We ran rev-vdW-DF2 on PbHf4GeAs6 in I-42m and found that its ΔH_f is -0.56 eV atom⁻¹.
When ordered LiAl0.5In0.5Se2 in I-4 is calculated with DFT-r2SCAN, the ΔH_f is -1.16 eV atom⁻¹.
We ran PET-OMAD-S (machine-learned potential) on Ga2Cu3 in C2/m and found that its ΔH_f is -0.10 eV atom⁻¹.
We ran rev-vdW-DF2 on AlCd2Ca3 in P4/mmm (remark: doubtful: it includes the strain energy of another functional's geometry) and found that its ΔH_f is -0.34 eV atom⁻¹.
When ordered MgInI1.5Br0.5Cl in Fmmm is calculated with DFT-PBEsol, the ΔH_f is -1.13 eV atom⁻¹.
We ran SevenNet-l3i5+D3(BJ) (machine-learned potential) on LaBa2O3F in P4/nmm and found that its ΔH_f is -3.15 eV atom⁻¹.
When ZnCa3O4 in I4/mmm is calculated with DFT-r2SCAN, the ΔH_f is -2.74 eV atom⁻¹.
We ran WC on SnZnAg2S3Se in P1 (remark: doubtful: it includes the strain energy of another functional's geometry) and found that its ΔH_f is -0.37 eV atom⁻¹.
When Ta2NbMoP4 in Pmm2 is calculated with WC (remark: doubtful: it includes the strain energy of another functional's geometry), the ΔH_f is -0.95 eV atom⁻¹.
When MoTa4Nb in P3m1 is calculated with PET-OMat-S (machine-learned potential), the ΔH_f is -0.05 eV atom⁻¹.
When LiYSrSe3 in Cmcm is calculated with DFT-r2SCAN, the ΔH_f is -2.08 eV atom⁻¹.
We ran vdW-DF2 on Zn2ZrSi in P4/mmm and found that its ΔH_f is -0.21 eV atom⁻¹.
We ran r2SCAN+D3(BJ) on Mo4S5Se3 in P3m1 and found that its ΔH_f is -0.94 eV atom⁻¹.
We ran r2SCAN+SOC on Hf2ZrLiN in P4/mmm and found that its ΔH_f is -0.60 eV atom⁻¹.
We ran DFT-PBEsol on MgCdAs4 in P2221 (2 + 2 superlattice) and found that its ΔH_f is -0.17 eV atom⁻¹.
We ran WC on AlGaLa in P-6m2 and found that its ΔH_f is -0.59 eV atom⁻¹.
When ordered Hf0.25Zr0.75Ta0.5Nb0.5Ge in C2 is calculated with SevenNet-l3i5 (machine-learned potential), the ΔH_f is -0.64 eV atom⁻¹.
We ran r2SCAN+D3(BJ) on TiHfCN in Pmn2_1 and found that its ΔH_f is -1.18 eV atom⁻¹.
We ran r2SCAN+SOC on ordered Zr0.5Ti2.5ZnIn2 in I4mm and found that its ΔH_f is -0.26 eV atom⁻¹.
When Rh2AlSi2 in P-3m1 is calculated with optB86b-vdW, the ΔH_f is -0.66 eV atom⁻¹.
We ran TPSS on TlLi5O4 in P2/m and found that its ΔH_f is -1.59 eV atom⁻¹.
We ran PET-OMat-S (machine-learned potential) on VNbTa10 in C2/m and found that its ΔH_f is 0.02 eV atom⁻¹.
When Sn4Ag in Ccce is calculated with r2SCAN+D3(BJ)+SOC, the ΔH_f is 0.13 eV atom⁻¹.
We ran r2SCAN+D3(BJ) on Hg3Zn3SeS3Te2 in Cm and found that its ΔH_f is -0.46 eV atom⁻¹.